{"compound": "trigonal Hg3STe2", "space_group": "P3m1", "system": "-0.75% uniaxial strain along [0001]", "method": "PBEsol", "length of lattice vector a [Å]": 4.475, "lattice parameter c [Å]": 10.86, "volumetric mass density [g/cc]": 7.837, "mean nearest-neighbour distance [Å]": 2.681, "distance from sulfur to the closest atom in its first coordination shell [Å]": 2.536, "longest S bond length in the first coordination shell [Å]": 2.662}
{"compound": "monoclinic ordered Sc0.6In0.4N", "space_group": "C2/m", "system": "-0.75% uniaxial strain along [001]", "method": "PBE", "length of lattice vector a [Å]": 10.68, "unit-cell edge length b [Å]": 3.265, "lattice parameter c [Å]": 7.897, "volumetric mass density [g/cc]": 5.999, "mean nearest-neighbour distance [Å]": 2.251, "distance from nitrogen to the closest atom in its first coordination shell [Å]": 2.226}
{"compound": "monoclinic HfZrTiSiO8", "space_group": "P2", "system": "-2% biaxial strain in the (100) plane", "method": "r2SCAN", "length of lattice vector a [Å]": 5.451, "unit-cell edge length b [Å]": 5.309, "lattice parameter c [Å]": 5.457, "volumetric mass density [g/cc]": 5.595, "mean nearest-neighbour distance [Å]": 1.870, "distance from oxygen to the closest atom in its first coordination shell [Å]": 1.788}
{"compound": "orthorhombic Ta2NS", "space_group": "Amm2", "system": "-2.4% uniaxial strain along [010]", "method": "PBEsol", "length of lattice vector a [Å]": 5.952, "unit-cell edge length b [Å]": 8.940, "lattice parameter c [Å]": 6.144, "volumetric mass density [g/cc]": 12.43, "mean nearest-neighbour distance [Å]": 2.160, "distance from nitrogen to the closest atom in its first coordination shell [Å]": 1.982}
{"compound": "trigonal CdZn5S5Se", "space_group": "P3m1", "system": "+2% biaxial strain in the (11-20) plane", "method": "PBE", "length of lattice vector a [Å]": 3.974, "lattice parameter c [Å]": 19.78, "volumetric mass density [g/cc]": 4.241, "mean nearest-neighbour distance [Å]": 2.403, "distance from selenium to the closest atom in its first coordination shell [Å]": 2.457, "longest Se bond length in the first coordination shell [Å]": 2.508}
{"compound": "trigonal Sr2In2AlPb", "space_group": "P3m1", "system": "+3.6% uniaxial strain along [1-100]", "method": "PBE", "length of lattice vector a [Å]": 5.112, "lattice parameter c [Å]": 8.327, "volumetric mass density [g/cc]": 5.732, "mean nearest-neighbour distance [Å]": 3.120, "longest Pb bond length in the first coordination shell [Å]": 3.431, "⟨ε⊥⟩ [%]": -1.635}
{"compound": "Mn4N", "space_group": "Pm-3m", "experimental value": "a = 3.857 Å (perovskite), density 6.76 g/cm³ (X-ray)", "method": "PBEsol", "length of lattice vector a [Å]": 3.685, "volumetric mass density [g/cc]": 7.756, "mean nearest-neighbour distance [Å]": 1.995, "distance from manganese to the closest atom in its first coordination shell [Å]": 1.843, "longest Mn bond length in the first coordination shell [Å]": 2.606}
{"compound": "monoclinic Hf5ZrN6", "space_group": "C2/m", "system": "-1% biaxial strain in the (001) plane", "method": "PBEsol", "length of lattice vector a [Å]": 5.458, "unit-cell edge length b [Å]": 9.458, "lattice parameter c [Å]": 5.546, "volumetric mass density [g/cc]": 13.11, "mean nearest-neighbour distance [Å]": 2.222, "distance from zirconium to the closest atom in its first coordination shell [Å]": 2.275}
{"compound": "Sn3STe2", "space_group": "I4/mmm", "method": "r2SCAN", "length of lattice vector a [Å]": 4.398, "lattice parameter c [Å]": 18.51, "volumetric mass density [g/cc]": 5.966, "mean nearest-neighbour distance [Å]": 2.993}
{"compound": "Pt2GeSi", "space_group": "Pmc21", "system": "-3% biaxial strain in the (001) plane", "method": "r2SCAN", "length of lattice vector a [Å]": 3.551, "unit-cell edge length b [Å]": 5.870, "lattice parameter c [Å]": 5.916, "volumetric mass density [g/cc]": 13.22, "mean nearest-neighbour distance [Å]": 2.426, "distance from platinum to the closest atom in its first coordination shell [Å]": 2.408}
{"compound": "hexagonal ZrRuBi", "space_group": "P-62m", "system": "at 4 GPa", "method": "PBEsol", "length of lattice vector a [Å]": 6.858, "lattice parameter c [Å]": 4.245, "volumetric mass density [g/cc]": 11.56, "mean nearest-neighbour distance [Å]": 2.760, "distance from ruthenium to the closest atom in its first coordination shell [Å]": 2.667, "longest Ru bond length in the first coordination shell [Å]": 3.327}
{"compound": "BeSiCTe", "system": "sheet", "method": "PBE", "length of lattice vector a [Å]": 3.501, "mean nearest-neighbour distance [Å]": 2.029, "separation of the outermost nuclei along the surface normal [Å]": 3.444}
{"compound": "monoclinic ordered W0.5Mo0.5O3", "space_group": "P2_1/m", "system": "+1.5% biaxial strain in the (001) plane", "method": "rev-vdW-DF2", "length of lattice vector a [Å]": 3.898, "unit-cell edge length b [Å]": 3.794, "lattice parameter c [Å]": 13.90, "volumetric mass density [g/cc]": 6.076, "mean nearest-neighbour distance [Å]": 1.791, "distance from tungsten to the closest atom in its first coordination shell [Å]": 1.709}
{"compound": "trigonal ordered MgS0.5Se0.375Te0.125", "space_group": "P3m1", "method": "PBE", "length of lattice vector a [Å]": 4.173, "lattice parameter c [Å]": 27.30, "volumetric mass density [g/cc]": 2.772, "mean nearest-neighbour distance [Å]": 2.519, "distance from sulfur to the closest atom in its first coordination shell [Å]": 2.454, "longest S bond length in the first coordination shell [Å]": 2.519}
{"compound": "monoclinic Ba2Ca2MnF10", "space_group": "C2/m", "method": "PBE+U", "length of lattice vector a [Å]": 19.72, "unit-cell edge length b [Å]": 6.681, "lattice parameter c [Å]": 7.964, "interaxial angle β in the conventional cell [deg]": 110.5}
{"compound": "monoclinic ordered In0.5Al0.5N", "space_group": "Cm", "method": "r2SCAN", "length of lattice vector a [Å]": 12.19, "unit-cell edge length b [Å]": 3.306, "lattice parameter c [Å]": 7.920, "volumetric mass density [g/cc]": 5.489, "mean nearest-neighbour distance [Å]": 1.954, "interaxial angle β in the conventional cell [deg]": 105.1}